Calculated properties

When Pb substituting for Bi (site 2 of 3) in AgBi3O4Br2 (Amm2) (1 in 9) is calculated with r2SCAN+rVV10, the net spin magnetization integrated over the cell is 1 μB and the largest single-site spin moment (m$_{max}$) is 0.425 μB.
We ran DFT-r2SCAN on a neutral Ni-on-Re antisite in Re$_2$NiO$_8$ (P$\bar{3}$m1) (calculated in a cell of 33 atoms) and found that its net spin magnetization integrated over the cell is 7 μB and its largest single-site spin moment (m$_{max}$) is 1.703 μB.
We ran DFT-r2SCAN on a neutral Ti-on-Na antisite in Na2TiF6 (P-31m) (27-atom cell) and found that its net spin magnetization integrated over the cell is 3 μB.
When a neutral Ti-on-Sr antisite in TiSrF$_5$ (C2/c) (calculated in a cell of 28 atoms) is calculated with DFT-PBEsol, the net spin magnetization integrated over the cell is 6 μB and the largest single-site spin moment (m$_{max}$) is 1.166 μB.
We ran DFT-PBEsol on a Se-on-I substitution in FrICl2 (R-3m) (sublattice concentration 1/8) and found that its net spin magnetization integrated over the cell is 1 μB and its largest single-site spin moment (m$_{max}$) is 0.439 μB.
We ran DFT-PBEsol on a neutral P monovacancy (next to 4 Al) in Al$_2$GaP$_3$ (P3m1) (calculated in a cell of 24 atoms) (remark: doubtful: the moment doesn't fit the electron count, so bands are partly filled on this k-mesh) and found that its net spin magnetization integrated over the cell is 0.776 μB and its largest single-site spin moment (m$_{max}$) is 0.042 μB.
We ran DFT-r2SCAN on K incorporated on the Nb sublattice in rhombohedral NbLiO$_3$ (R3c) (12.5% K doping) and found that its net spin magnetization integrated over the cell is 4 μB and its largest single-site spin moment (m$_{max}$) is 0.821 μB.
We ran DFT-PBEsol on a neutral Mn-on-Ca antisite in a sheet of MnCa$_2$I$_6$ (calculated in a cell of 36 atoms) and found that its net spin magnetization integrated over the cell is 25 μB and its largest single-site spin moment (m$_{max}$) is 4.519 μB.
We ran N12 on Bi incorporated on the Te sublattice (site 1 of 4) in ordered In$_{0.25}$Al$_{0.75}$Te (P6$_3$mc) (on 1 of 24 sublattice sites) (remark: doubtful: the moment doesn't fit the electron count, so bands are partly filled on this k-mesh) and found that its net spin magnetization integrated over the cell is 0.556 μB and its largest single-site spin moment (m$_{max}$) is 0.072 μB.
When a Fe-on-Te substitution in Pt3TeSSe4 (P3m1) (sublattice concentration 1/4) is calculated with HISS, the net spin magnetization integrated over the cell is 2.221 μB and the largest single-site spin moment (m$_{max}$) is 3.474 μB.
We ran HISS on neutral interstitial vanadium in NbVO$_4$ (Pmma) (calculated in a cell of 24 atoms) and found that its net spin magnetization integrated over the cell is 11 μB and its largest single-site spin moment (m$_{max}$) is 2.281 μB.
We ran vdW-DF-cx on a neutral K interstitial in Cs2KInBr4 (P2/m) (32-atom cell) and found that its net spin magnetization integrated over the cell is 1 μB and its largest single-site spin moment (m$_{max}$) is 0.527 μB.
We ran DFT-r2SCAN on Sb substituting for Ge in Na2CdGeSe4 (I-4) (1 in 4) and found that its net spin magnetization integrated over the cell is 1 μB and its largest single-site spin moment (m$_{max}$) is 0.150 μB.
When neutral interstitial Nb in ordered ScTa$_{0.5}$Nb$_{0.5}$O$_4$ (P2) (calculated in a cell of 24 atoms) is calculated with DFT (LDA), the net spin magnetization integrated over the cell is 1 μB and the largest single-site spin moment (m$_{max}$) is 0.503 μB.
When a neutral vanadium-on-S antisite in Na$_2$SVO$_4$F$_3$ (P$\bar{1}$) (calculated in a cell of 44 atoms) is calculated with DFT-PBEsol, the net spin magnetization integrated over the cell is 7 μB and the largest single-site spin moment (m$_{max}$) is 1.517 μB.
We ran r2SCAN+rVV10 on Pb incorporated on the Ga sublattice (site 2 of 2) in ordered In$_{0.5}$Ga$_{0.5}$Se (Pmm2) (on 1 of 8 sublattice sites) (remark: doubtful) and found that its net spin magnetization integrated over the cell is 0.333 μB and its largest single-site spin moment (m$_{max}$) is 0.057 μB.
We ran DFT-r2SCAN on a neutral Mg monovacancy (next to 3 Se and 1 Te) in ordered Mg$_{0.25}$Cd$_{0.75}$Se$_{0.5}$Te$_{0.5}$ (P3m1) (calculated in a cell of 48 atoms) (remark: doubtful: the moment doesn't fit the electron count, so bands are partly filled on this k-mesh) and found that its net spin magnetization integrated over the cell is 1.117 μB and its largest single-site spin moment (m$_{max}$) is 0.160 μB.
When a neutral O monovacancy in MoMgRa$_2$O$_6$ (Fm$\bar{3}$m) (calculated in a cell of 30 atoms) is calculated with DFT-r2SCAN, the net spin magnetization integrated over the cell is 1.997 μB and the largest single-site spin moment (m$_{max}$) is 0.829 μB.
We ran SOGGA11 on a neutral Zn vacancy (next to 2 S and 2 Se) in Cd3Zn3S4Se2 (P-4m2) (24-atom cell) (remark: doubtful: the moment doesn't fit the electron count, so bands are partly filled on this k-mesh) and found that its net spin magnetization integrated over the cell is 0.691 μB and its largest single-site spin moment (m$_{max}$) is 0.108 μB.
When P incorporated on the S sublattice in ScKS$_2$ (R$\bar{3}$m) (on 1 of 14 sublattice sites) is calculated with DFT-r2SCAN, the net spin magnetization integrated over the cell is 1 μB and the largest single-site spin moment (m$_{max}$) is 0.492 μB.
We ran r2SCAN+rVV10 on a neutral Mn monovacancy in MnK$_4$Br$_6$ (R$\bar{3}$c) (calculated in a cell of 44 atoms) and found that its net spin magnetization integrated over the cell is 13 μB and its largest single-site spin moment (m$_{max}$) is 4.600 μB.
When a neutral Ca-on-Co antisite in CaCoC2O6 (R-3) (40-atom cell) is calculated with DFT-r2SCAN, the net spin magnetization integrated over the cell is 9 μB and the largest single-site spin moment (m$_{max}$) is 2.662 μB.
When Ag incorporated on the Zn sublattice in LiNbO3-type TiZnO$_3$ (12.5% Ag doping) is calculated with DFT-PBEsol, the net spin magnetization integrated over the cell is 1 μB and the largest single-site spin moment (m$_{max}$) is 0.391 μB.
When Ta substituting for Bi in Bi4Ge3O12 (I-43d) (1 in 8) is calculated with DFT (LDA) (remark: doubtful: the moment doesn't fit the electron count, so bands are partly filled on this k-mesh), the net spin magnetization integrated over the cell is 0.665 μB and the largest single-site spin moment (m$_{max}$) is 0.113 μB.